DFT results

| Compound | Space group | System | Functional | Remark | Heat of formation [eV per atom] | measured |
|---|---|---|---|---|---|---|
| Al4TeSeS2 | P3m1 | - | optB88-vdW | - | -0.88 | - |
| Hf2CAs | R-3m, #166 | - | r²SCAN | doubtful: it includes the strain energy of another functional's geometry | -1.09 | - |
| ErCrSi3 | P6_3/mmc, #194 | - | GGA-PBE | - | -0.43 | - |
| Cu2ScGaO4 | P-3m1, #164 | - | DFT-LDA | - | -2.06 | - |
| Mg6ZnS7 | I-4m2, #119 | - | DFT-LDA | - | -1.42 | - |
| SiHfCN | P4/mmm, #123 | - | MACE-MPA-0 (machine-learned potential) | - | -0.39 | - |
| HfRuN2 | P4/mmm, #123 | - | GGA-PBEsol | - | -0.77 | - |
| WCrS4 | P-6m2, #187 | - | rVV10 | - | -0.82 | - |
| η2-AlCu | C2/m, #12 | started as C2/m | PBE+D3(BJ) | doubtful: it includes the strain energy of another functional's geometry | -0.19 | formation enthalpy = -39.9 kJ/mol (η2) |
| Co3Au3Sn2 | R-3m, #166 | - | PET-OMat-S (machine-learned potential) | doubtful: it relaxed to a cell whose proportions differ from the given one's by over 8% | 0.13 | - |
| Ti2C | Fd-3m, #227 | - | GGA-PBEsol | - | -0.73 | - |
| PtNiCo2 | P4mm | - | GGA-PBE | - | 0.04 | - |
| CaO3 | Pmm2 | - | r²SCAN | doubtful: it includes the strain energy of another functional's geometry | -1.01 | - |
| In2GeSiO7 | C2/m, #12 | C2/m order with 100% unlike pairs | GGA-PBE | - | -1.93 | - |
| Sr2HgOsO6 | Fm-3m, #225 | - | GGA-PBEsol | - | -1.60 | - |
| In5GaNAs5 | P3m1, #156 | - | optB88-vdW | - | -0.01 | - |
| TaTiS3Te | P3m1, #156 | - | SevenNet-l3i5 (machine-learned potential) | doubtful: it includes the strain energy of another functional's geometry | -0.90 | - |
| low-temperature monoclinic BaBiO3 | P2_1/c, #14 | - | MS2 | doubtful: it includes the strain energy of another functional's geometry | -2.01 | - |
| TiTa | P-3m1, #164 | - | GGA-PBE | - | 0.16 | - |
| PbZnSeTe | R3m, #160 | - | DFT-LDA | - | -0.23 | - |
| BaHfS3 | P3m1, #156 | - | r²SCAN | doubtful: it includes the strain energy of another functional's geometry | -1.82 | - |
| La2Ru3Fe3Si4 | P2/m, #10 | - | r²SCAN | doubtful: it includes the strain energy of another functional's geometry | -0.49 | - |
| In2SbP | P-4m2 | - | PET-OMAD-S (machine-learned potential) | - | -0.10 | - |
| CSi5N8 | I-4, #82 | - | GGA-PBEsol | doubtful | -0.80 | - |